compound; symmetry; case; theory; result
In2Ga2P2SbAs; #3; -; r2SCAN meta-GGA; "lattice constant a 5.877 Å; lattice constant b 5.932 Å; lattice constant c 5.890 Å; density 5.077 g/cm³; mean distance to the nearest neighbour 2.492 Å; β of the conventional cell 90.26 °"
Ba2AuCu; #160; +1.2% uniaxial strain along [1-100]; r2SCAN meta-GGA; "lattice constant a 4.653 Å; lattice constant c 24.87 Å; density 5.768 g/cm³; mean distance to the nearest neighbour 3.014 Å; shortest distance from Au to its first shell of neighbours 2.669 Å; longest distance from Au to its first shell of neighbours 2.687 Å"